First-principles data

- NiSb2Se6 in C2/m: rVV10 enthalpy of formation -0.08 eV/atom
- CdGePSb in P1, P1-type order, 58% pairs of dissimilar atoms: DFT-PBEsol volume per atom 26.3 Å3/atom